HSE06 hybrid DFT predicts that the (001) face of FePt2 intermetallic (I4/mmm, No. 139) (22.6-Å-thick slab) has a net spin moment of 1.34 μB/atom.

BEEF-vdW predicts that the Lu_Sn defect in cubic BaSnO3 (Pm-3m, No. 221) (1 out of 8) (remark: doubtful) has a total magnetic moment per cell of 0.002 μB and a largest on-site spin moment of 0.000 μB.

TM predicts that the neutral V_As defect in Sc5Si2As (Fmmm, No. 69) (32-site supercell, all Δμ = 0 relative to the elemental phases) (remark: doubtful: it includes the strain energy of another functional's geometry) has a formation energy of 4.71 eV.

r2SCAN meta-GGA predicts that the barium silver fluoride BaAg2F8 (I422, No. 97) has a unit-cell edge length a of 5.654 angstrom and a lattice parameter c of 12.14 angstrom.

r2SCAN meta-GGA gives the As_Te defect in palladium manganese telluride Pd2MnTe4 (I41/amd, No. 141) (1 out of 16) an electronic density of states near the Fermi level (within about 0.4 eV) of 0.614 states/eV per atom, a DOS spin polarization near E_F of -15.86 %, a total magnetic moment per cell of 14.82 μB and a largest on-site spin moment of 4.181 μB.

PBEsol+DMFT gives Pt2Ni5 intermetallic (I4/mmm, No. 139) a maximum long-time d-shell magnetic moment in the paramagnetic phase of 0.397 μB, a maximum equal-time d-shell moment of 1.054 μB and a quasiparticle mass enhancement of 2.167.

HSE06 hybrid DFT gives the (10-11) face of Ta2Nb5 intermetallic (R-3m, No. 166) (7.9-Å-thick slab) an electronic density of states near the Fermi level (within about 0.2 eV) of 0.911 states/eV per atom.

LAK predicts that Ta3Nb3S8 (Pm) (remark: doubtful: it includes the strain energy of another functional's geometry) has a ΔE_f of -1.16 eV atom⁻¹.

DFT (PBEsol) predicts that Ge2Si (P21, No. 4) has a computed E_g (direct) of 0.743 eV.

MACE-MPA-0 (machine-learned potential) predicts that In3P2Sb (Cm, No. 8) has a ΔE_f of -0.16 eV atom⁻¹.

HSE06 hybrid DFT predicts that the (010) face of Sr2PbO4-type Mn2GeO4 (4.6-Å-thick slab) (remark: not the ground state; doubtful: the result may have an error that comes from the set-up or the analysis) has a largest on-site spin moment of 4.132 μB.

DFT (PBEsol) gives Ag6BiPSe8 (F-43m, No. 216) a computed bandgap of 0.00 eV.